Computed values

[PBEsol] Eu2H3Cl (P-3m1), I substituting for Cl, 1 in 4: cell spin magnetic moment = 56 μ_B, largest local spin magnetic moment μ_spin = 6.664 μ_B
[r2SCAN+rVV10] iron tetrachloride (Cmmm), neutral chlorine monovacancy (2-fold site), supercell of 40 atoms (remark: doubtful: the moment doesn't fit the electron count, so bands are partly filled on this k-mesh): cell spin magnetic moment = 2.142 μ_B, largest local spin magnetic moment μ_spin = 3.581 μ_B
[HSE12s] Co1 Cr4 Ga1 S8 (F-43m), bismuth atom occupying a sulfur lattice site (next to 1 Co and 3 Cr), 1 out of 32 (remark: doubtful: the cells may be in different spin or electronic states, so their differences needn't come from the stated change): cell spin magnetic moment = 61 μ_B
[MS0] scheelite-type scandium vanadate, gallium atom occupying a vanadium lattice site, 1 out of 8: cell spin magnetic moment = 2 μ_B, largest local spin magnetic moment μ_spin = 0.313 μ_B